First-principles data

formula	case	method	remark	result
heavily doped Si (Fd-3m) with B substituting for 1.56% of the host atoms (7.7×10²⁰ cm⁻³)	neutral dopants in a periodic supercell, undoped r2SCAN lattice parameters, without SOC	HSE06 on r²SCAN geometries	not checked against measurements	E_VBM − EF 0.257 eV; εc − εF 1.360 eV
Ge (Fd-3m) with Ga on 1.85% of the Ge sites (8.1×10²⁰ cm⁻³)	periodic array of neutral dopants, at the undoped r2SCAN lattice, no spin-orbit coupling, conduction band edge taken at L	LAK on r²SCAN geometries	not checked against measurements	E_VBM − EF 0.354 eV; εc − εF 1.059 eV
InAs (F-43m) at a substitutional Be doping level of 6.6×10²⁰ cm⁻³ (In-site dopant fraction x = 3.7%)	neutral dopants in a periodic supercell, lattice constants fixed at the undoped r2SCAN+rVV10 values, without SOC	TASK on r²SCAN geometries	not checked against measurements	Fermi energy below the valence band edge for jellium doping of the pure host to the same hole density 0.209 eV
Ge (Fd-3m) with Tl on 0.781% of the Ge sites (3.4×10²⁰ cm⁻³)	periodic array of neutral dopants, at the undoped r2SCAN lattice, no spin-orbit coupling, conduction band edge taken at L	TASK on r²SCAN geometries	not checked against measurements	E_VBM − EF 0.224 eV; εc − εF 0.919 eV
SiGe (F-43m) at a substitutional B doping level of 3.7×10²⁰ cm⁻³ (Ge-site dopant fraction x = 1.56%)	atomically ordered alloy, neutral dopants on a regular lattice, r2SCAN cell of the dopant-free crystal, SOC off	LAK on r²SCAN geometries	not checked against measurements	energy of the VBM above the Fermi level for the undoped host at the same hole concentration, assuming rigid bands 0.187 eV; Fermi-level density of states N(EF) for the same number of holes in rigid host bands 3.1e+21 per eV per cm³
InP (F-43m) with Mg on 1.56% of the In sites (3.1×10²⁰ cm⁻³)	periodic array of neutral dopants, at the undoped r2SCAN+rVV10 lattice, no spin-orbit coupling	TASK on r²SCAN geometries	not checked against measurements	Fermi energy below the valence band edge for jellium doping of the pure host to the same hole density 0.116 eV
2H-MoSe2 (P63/mmc) with As on 2.08% of the Se sites (6.7×10²⁰ cm⁻³)	bulk layered crystal, periodic array of neutral dopants, at the undoped r2SCAN+rVV10 lattice, no spin-orbit coupling	HSE06 on r²SCAN+rVV10 geometries	not checked against measurements; the sampled k-points may miss some valleys	Fermi energy below the valence band edge for jellium doping of the pure host to the same hole density 0.320 eV
SiGe (F-43m) with Al on 3.12% of the Si sites (7.3×10²⁰ cm⁻³)	ordered alloy, periodic array of neutral dopants, at the undoped r2SCAN lattice, no spin-orbit coupling	LAK on r²SCAN geometries	not checked against measurements	E_VBM − EF 0.274 eV; εc − εF 1.331 eV
heavily doped Ge (Fd-3m) with B substituting for 1.85% of the host atoms (8.1×10²⁰ cm⁻³)	neutral dopants in a periodic supercell, undoped r2SCAN lattice parameters, without SOC, CBM taken at L	r2SCAN meta-GGA	not checked against measurements	energy of the VBM above the Fermi level for the undoped host at the same hole concentration, assuming rigid bands 0.364 eV; Fermi-level density of states N(EF) for the same number of holes in rigid host bands 3.7e+21 per eV per cm³
Al-substituted SiGe (F-43m, Si-site dopant fraction 6.25%, dopant concentration 1.5×10²¹ cm⁻³)	atomically ordered alloy, neutral dopants on a regular lattice, r2SCAN cell of the dopant-free crystal, SOC off	HSE06 on r²SCAN geometries	not checked against measurements	E_VBM − EF 0.414 eV; εc − εF 1.407 eV
zinc-blende SiC (3C, F-43m) with 3.12% Ga substitution on the Si sublattice (1.5×10²¹ dopants/cm³)	neutral dopants in a periodic supercell, undoped r2SCAN lattice parameters, without SOC	TASK on r²SCAN geometries	not checked against measurements	Fermi energy below the valence band edge for jellium doping of the pure host to the same hole density 0.165 eV
2H-phase WS₂ (P63/mmc) with 2.08% As-for-S substitution (dopant concentration 7.7×10²⁰ cm⁻³)	bulk layered material, ordered neutral dopants, lattice constants fixed at pristine r2SCAN+rVV10 values, SOC neglected	TASK on r²SCAN+rVV10 geometries	not checked against measurements	E_VBM − EF 0.419 eV; εc − εF 1.719 eV